DFT results

formula & symmetry & system & method & remark & work function [eV] & measured \\
\hline
W2Pt4Ni3 & - & (100) film, about 8 Å thick (on the ordered crystal's own axes) & HSE06 & - & 4.22 & - \\
La1 Mg1 Pt1(100) & P4/nmm & d_slab = 10.5 Å & r²SCAN & - & 3.18 & - \\
Ge2 Pd1 Zr2(100) & P4/mbm & d_slab = 13.2 Å & v2-sregTM & - & 3.50 & - \\
Cu1 Pd2 Sc1(100) & I4/mmm & d_slab = 4.0 Å & r²SCAN & - & 3.98 & - \\
Nb1 Sn1 Ti2(001) & Cmcm & d_slab = 9.4 Å & r²SCAN & - & 4.33 & - \\
Ga2 Ni1 V1(110) & P4/mmm & d_slab = 5.7 Å & PBEsol & doubtful & 4.56 & - \\
Y3FeAg & P21/m & (010) surface, 3.8 Å film & vdW-DF2 & - & 2.34 & - \\
Al2 Ni1 & - & thin film exposing the (100) face, t_film ≈ 8 Å, surface ∥ parent {100}_tet, In replacing the outermost Al & HSE06 & - & 4.35 & - \\
RhPt2Al3 & - & (110) film, about 8 Å thick, with Cu for the outermost Al & r²SCAN & - & 4.78 & - \\
Ge1 Hf1 Ir1(11-20) & P63mc & d_slab = 10.6 Å & MS-B86bl & doubtful: the cells may differ in a second way, such as a distortion that only some of them made, so their differences needn't come from the stated change & 4.28 & - \\
Hf3Te2 & I4/mmm & sheet, 1 layer & HISS & - & 4.08 & - \\
Si2 W1 Zr2(100) & P4/mbm & d_slab = 13.3 Å & PBEsol & - & 3.96 & - \\
Hf1 N4 Nb1 Ta2(11-20) & P3m1 & d_slab = 6.0 Å & r2SCAN+SOC & - & 4.03 & - \\
Pt & I4/mmm & (110) surface, 16.6 Å film & OFR2 & - & 5.54 & Pt (Fm-3m): work function = 5.5 eV (single crystal, (110) face) \\
Ca1 Ga3 Zn1(100) & I-4m2 & d_slab = 8.3 Å & HSE12 & - & 3.93 & - \\
Ga3 Pd1 Rh2 Sc3(10-10) & P-62m & d_slab = 6.2 Å & PBEsol & - & 3.64 & - \\
Ag1 Ca1 Pd1 Si2(100) & I-4m2 & d_slab = 4.2 Å & HSEsol & - & 3.65 & - \\
Nb1 Sb1 Zr1(100) & Pnma & d_slab = 14.7 Å & PBEsol & - & 3.17 & - \\
Co4 In5 Ni1(110) & P4/mmm & d_slab = 6.5 Å & PBEsol & - & 4.60 & - \\
Au1 Hf1 N1(010) & Pmmn & d_slab = 10.1 Å & MVS & - & 3.79 & - \\
Pt1 Rh2 Ru1(100) & I4/mmm & d_slab = 5.7 Å & r²SCAN & - & 5.03 & - \\
Cu1 Hf2 Pd1(110) & P4/mmm & d_slab = 6.9 Å & r2SCAN+SOC & - & 4.00 & - \\
Cu3 In2 Pd4(010) & C2/m & d_slab = 6.0 Å & r²SCAN & - & 4.64 & - \\
MnP-type NiGe(010) & - & d_slab = 6.9 Å & PBEsol & - & 4.66 & - \\
Ga4 La1 Ti2(100) & I4/mmm & d_slab = 13.7 Å & r2SCAN+SOC & - & 4.36 & - \\
Ca2 Cu3(10-10) & P-3m1 & d_slab = 10.6 Å & HSE06 & - & 3.13 & - \\
Ag1 Pd1 Zr1(110) & I4mm & d_slab = 12.3 Å & r²SCAN & - & 4.25 & - \\
inverse Heusler Fe2CoSi(110) & F-43m & d_slab = 3.9 Å & BEEF-vdW & - & 5.00 & - \\
Co6 Nb5 Ta2(10-11) & R-3m & d_slab = 4.2 Å & r²SCAN & - & 4.21 & - \\
Pd1 Ta2(010) & Fmmm & d_slab = 12.8 Å & r2SCAN+SOC & - & 4.29 & - \\
Cu1 Ge1 P1 Se1(11-20) & R3m & d_slab = 17.3 Å & r²SCAN & - & 4.81 & - \\
TiWB2 & Amm2 & (110) surface, 4.4 Å film & HSE06 & - & 4.56 & - \\